1. Ge2(OH)Br·H2O in #8: r²SCAN+rVV10 energy of formation -0.80 eV/atom
2. ZrAsTe in #71: vdW-DF3-opt2 energy of formation -0.93 eV/atom
3. Mg3BiBr3 in #221: r²SCAN+rVV10 energy of formation -1.10 eV/atom
4. RbSCN in #160: r²SCAN+rVV10 energy of formation -0.48 eV/atom; vs measured: RbSCN (Pbcm): formation enthalpy = -54 kcal/mol (thiocyanate)
5. GaAuLi in #194: r²SCAN energy of formation -0.49 eV/atom
6. SnPtO4 in #10: r²SCAN energy of formation -1.22 eV/atom
7. PtHf2Si in #38: rev-vdW-DF2 energy of formation -0.91 eV/atom
8. Ho3ScNb4C8 in R-3m: r²SCAN energy of formation -0.63 eV/atom
9. AlEr2Ge2 in #127: r²SCAN energy of formation -0.79 eV/atom
10. LuGeTaO6 in #149: r²SCAN+rVV10 energy of formation -2.95 eV/atom
11. SnInLi2 in #216: r²SCAN energy of formation -0.21 eV/atom
12. HoNiSi3 in Cmmm: r²SCAN energy of formation -0.71 eV/atom
13. KCl3 in #14: r²SCAN+rVV10 energy of formation -1.26 eV/atom
14. BeAu2 in #139: r²SCAN energy of formation -0.12 eV/atom
15. AuAg3Cs4I8 in #1: r²SCAN+rVV10 energy of formation -0.99 eV/atom
16. TaSeS in #186: r²SCAN energy of formation -1.06 eV/atom
17. Nd2CoAlO6 in P21/m: r²SCAN+U energy of formation -3.09 eV/atom
18. ZrOS in P213: r²SCAN+rVV10 energy of formation -2.84 eV/atom
19. MoTa in #129: r²SCAN energy of formation -0.14 eV/atom
20. Sn4Nb2Sb in #127: r²SCAN energy of formation 0.21 eV/atom
21. ZrMgTl2S4 in #15: r²SCAN energy of formation -1.28 eV/atom
22. VCd2BiO6 in #36: r²SCAN energy of formation -1.81 eV/atom
23. Sr2H3I in #164: r²SCAN energy of formation -1.01 eV/atom
24. ZrScPCl2 in #156: r²SCAN+rVV10 energy of formation -1.99 eV/atom
25. YMgCBr in P-3m1: HSE06+D3 energy of formation -0.93 eV/atom
26. Ba6N3HBr2 in P-3m1: r²SCAN+rVV10 energy of formation -1.23 eV/atom
27. Si2H2BrCl in #6: optB86b-vdW energy of formation -0.41 eV/atom
28. V8Cd5Li4O27 in #143: r²SCAN energy of formation -2.16 eV/atom
29. KNaAl2Se4 in P4/mcc: r²SCAN+rVV10 energy of formation -1.26 eV/atom
30. AlNi5Se in #123: r²SCAN energy of formation -0.28 eV/atom
31. MoVNaO6 in #1: r²SCAN energy of formation -2.26 eV/atom
32. MgPtB2O6 in #148: r²SCAN energy of formation -2.13 eV/atom